With r²SCAN+rVV10, we obtain for MoSBr [P-1] a magnetic moment of 0.00 Bohr magnetons per atom.
Calculations on LiB4Se3 [#148] with r²SCAN yield a Bader charge on Se of -0.88 e.
With PBE, we obtain for Tm2PdPt5B2 [#99] a ΔE_f of -0.89 eV per atom.
With r²SCAN, we obtain for tolbachite (copper(II) chloride) [#12] a D_calc of 3.25 g/cm^3, a formation energy with respect to competing phases of -152 meV/atom and an energy of cohesion of 2.92 eV per atom. As measured, it has a density of 3.44 g/cm³ and a cohesive energy of 192.4 kcal/mol (298 K).
With r²SCAN, we obtain for Sr2Ir2In [#15] a cell volume per atom of 24.9 Å³/atom.
Calculations on manganese(III) fluoride [#15] with a test of r²SCAN+rVV10's magnetic order (no splitting calculated) yield an average altermagnetic splitting ⟨ΔE⟩ from HSE06 of 0.000 eV.
Calculations on full-Heusler Sr2AuBi (nonmagnetic calculation) with r²SCAN+rVV10 yield a compression modulus of 41 GPa.
Calculations on L10 CoNi [#123] (double counting: fixed, kelvin: 600) with PBEsol+DMFT at 600 K with a fixed double counting, paramagnetic yield a charge gap of the paramagnetic DMFT solution of 0.0 eV, a mass enhancement m*/m from DFT+DMFT of 2.3, a Sommerfeld parameter γ per f.u. in dynamical mean-field theory (DMFT) of 39.4 mJ/(mol K²), a largest long-lived local moment along one axis in paramagnetic DMFT of 1.0 μB and a maximum root-mean-square z component of the instantaneous local moment in DMFT of 1.68 μB.
With HSE06, we obtain for Pb2(C2O4)F2 [C2/m] a theoretical energy band gap of 4.17 eV.
With PBE, we obtain for Sc3RhPt2Sn3 [P-62m] a magnetic moment of 0.00 Bohr magnetons per atom.
With PBE, we obtain for Sr2HoBiO6 [#14] a cell volume per atom of 15.2 Å³/atom.
With r²SCAN+rVV10, we obtain for Be7SiB2C2 [#115] a ΔE_f of -0.12 eV per atom.
Calculations on LiLuCd2 [Fm-3m] with r²SCAN yield a ΔE_f of -0.23 eV per atom.
Calculations on VBO4 [I41/amd] with PBE yield a ΔE_f of -2.12 eV per atom.
With r²SCAN, we obtain for CeFe5Rh10 [#139] a cell volume per atom of 14.1 Å³/atom.
With r²SCAN+U, we obtain for Ruddlesden-Popper K3Mn2F7 a D_calc of 3.17 g/cm^3 and a formation energy with respect to competing phases of 0 meV/atom.
With r²SCAN, we obtain for BaHgPb [#164] a D_calc of 8.61 g/cm^3, an energy of cohesion of 2.39 eV per atom and a DOS at the Fermi level of 0.357 per eV per atom.
With r²SCAN, we obtain for Co2NiPt [#82] a ΔE_f of -0.04 eV per atom.
With r²SCAN+U, we obtain for Fr2CdNiF6 [#166] a D_calc of 6.87 g/cm^3 and a formation energy with respect to competing phases of 1 meV/atom.
Calculations on vanadium monoxide [#38] (double counting: following, kelvin: 600) with PBEsol+DMFT at 600 K yield a minimum of the magnetic-ion character at the VBM and at the CBM (DMFT, 0 if gapless or if the gap is set by a wide band) of 92 %.
With r²SCAN+U+rVV10, we obtain for MoTcCl7 [#14] a ΔE_f of -1.08 eV per atom.
With PBE, we obtain for Li2ZnCr2O8 [#81] a ΔE_f of -1.85 eV per atom.
With r²SCAN, we obtain for LiAgIn2Te4 [P2221] a cell volume per atom of 33.7 Å³/atom.
With r²SCAN, we obtain for LiAlSBr2 [#156] a ΔE_f of -1.36 eV per atom.